First-principles data

Ti5Zn2Al (I4/mmm), (100) surface, 5.9 Å film / r2SCAN / avg. NN distance r_NN 2.732 Å / film thickness measured between the outermost atomic centers 3.941 Å / shortest nearest-neighbor distance 2.688 Å
tetragonal Zn₆S₂Se₃Te (P4̄m2), neutral S vacancy (VS), 24-atom simulation cell / HSE06 / average outward relaxation of the first-neighbor shell around the defect 0.017 Å / displacement d_max of the most displaced host atom 0.690 Å